First-principles data

Compound; Space group; Case; Method; Result
MgBeS2; Pna21, No. 33; temperature: 300; Boltzmann equation in r²SCAN+rVV10; "mean lattice thermal conductivity at 300 K by the Boltzmann equation in r2SCAN 18.85 W/(m K); lattice thermal conductivity in r2SCAN with dispersion forces at 300 K in the worst direction 17.8 W/(m K); ratio of the best direction's lattice thermal conductivity to the worst's at 300 K by the Boltzmann equation in r2SCAN 1.16; mean width of the phonons, as a share of their frequency, at 300 K by the Boltzmann equation in r2SCAN 0.64 %; share of the lattice thermal conductivity that is tunnelling between modes at 300 K by the Boltzmann equation in r2SCAN 1.13 %"
Y5Mg4In17Sn4N30; P3, No. 143; temperature: 300, grain: 50; Boltzmann equation in r²SCAN; "mean lattice thermal conductivity at 300 K by the Boltzmann equation in r2SCAN 14.57 W/(m K); lattice thermal conductivity in its worst direction at 300 K by the Boltzmann equation in r2SCAN 11.28 W/(m K); ratio of the best direction's lattice thermal conductivity to the worst's at 300 K by the Boltzmann equation in r2SCAN 1.44; mean width of the phonons, as a share of their frequency, at 300 K by the Boltzmann equation in r2SCAN 0.50 %; share of the lattice thermal conductivity that is tunnelling between modes at 300 K by the Boltzmann equation in r2SCAN 2.00 %; mean lattice thermal conductivity in r2SCAN at 300 K in grains of 50 nm 4.6 W/(m K)"
MgGaAlO4; P4122, No. 91; temperature: 300; Boltzmann equation in r²SCAN; "mean lattice thermal conductivity at 300 K by the Boltzmann equation in r2SCAN 39.91 W/(m K); lattice thermal conductivity in r2SCAN at 300 K in the worst direction 39.3 W/(m K); ratio of the best direction's lattice thermal conductivity to the worst's at 300 K by the Boltzmann equation in r2SCAN 1.04; mean width of the phonons, as a share of their frequency, at 300 K by the Boltzmann equation in r2SCAN 0.64 %; share of the lattice thermal conductivity that is tunnelling between modes at 300 K by the Boltzmann equation in r2SCAN 2.33 %"
HgCd2ZnSb4; Pc, No. 7; temperature: 300; Boltzmann equation in r²SCAN; "mean lattice thermal conductivity at 300 K by the Boltzmann equation in r2SCAN 0.67 W/(m K); lattice thermal conductivity in its worst direction at 300 K by the Boltzmann equation in r2SCAN 0.58 W/(m K); ratio of the best direction's lattice thermal conductivity to the worst's at 300 K by the Boltzmann equation in r2SCAN 1.30; mean width of the phonons, as a share of their frequency, at 300 K by the Boltzmann equation in r2SCAN 4.90 %; share of the lattice thermal conductivity that is tunnelling between modes at 300 K by the Boltzmann equation in r2SCAN 18.50 %"